Computed values

| Compound | Symmetry | Theory | Surface formation energy calculated within the random-phase approximation (RPA) [J/m2] |
|---|---|---|---|
| YCu4Ga | Cmmm | RPA on RPBE's orbitals, for r2SCAN's lowest face | 1.56 |
| TiVC2 | R-3m | RPA on RPBE's orbitals, for r2SCAN's lowest face | 1.80 |